Calculated properties

TaWSiGe3 (C2) | PET-OMat-S (machine-learned potential) | formation energy: -0.08 eV/atom
Hg5CdS2Te4 (P3m1) | PET-OMat-S (machine-learned potential) | formation energy: -0.16 eV/atom
Al2GaYN4 (C2/m) | SevenNet-0 (machine-learned potential) | formation energy: -0.97 eV/atom
CuKSe (P4/nmm) | WC (remark: doubtful: it includes the strain energy of another functional's geometry) | formation energy: -0.65 eV/atom
Cu4La3Si4 (I-43m) | DFT-PBEsol | formation energy: -0.44 eV/atom
BiMgTlI6 (P312) | optB88-vdW | formation energy: -1.23 eV/atom
SrMg4Ge3 (P4/mmm) | DFT-r2SCAN | formation energy: -0.46 eV/atom
CsInCl3 (R-3) | DFT-PBEsol | formation energy: -1.52 eV/atom
rutile SnO2 | MACE-MPA-0 (machine-learned potential) | formation energy: -1.82 eV/atom [lab value: formation enthalpy -138.8 kcal/mol (rutile)]
AgMgRbTe2 (I-4m2) | TM | formation energy: -0.77 eV/atom
HfSiGe2O8 (P-1), 50% unlike-species pairs, P-1 ordering | DFT-HSE06 | formation energy: -2.41 eV/atom
RhCs3F6 (C2/m) | DFT-HSE06 | formation energy: -2.54 eV/atom